DFT (r2SCAN) predicts that a Zn atom (bonded to 4 O; 3.81 Å from the defect) at an O vacancy (charge +2; the missing O was bonded to 2 Ga and 1 Zn; nearest metals Zn at 1.5 Å, Ga at 2.1 Å, Ga at 2.9 Å, Zn at 3.1 Å and Ga at 3.3 Å) in Ga-Zn-O in the amorphous phase (Ga:Zn at. ratio 1:1) (remark: not checked against measurements; a learned potential made the glass; includes a lasting rearrangement of the glass; without the cell's charged background, about 0.2 eV higher per unit of positive charge; with the core hole its sign may differ) has an initial-state Zn 1s binding-energy shift (relative to its element's mean in the defect-free film) of 0.66 eV and an initial-state Zn 1s binding-energy shift (relative to the same atom without the defect) of 0.24 eV.